At the AM05 level, Ti3NiAl6 (space group Amm2) (remark: doubtful: it includes the strain energy of another functional's geometry) shows a ΔH_mix relative to Ti2Al3 (I4/mmm) and Ni2Al3 (I4/mmm) of 60.89 meV/atom.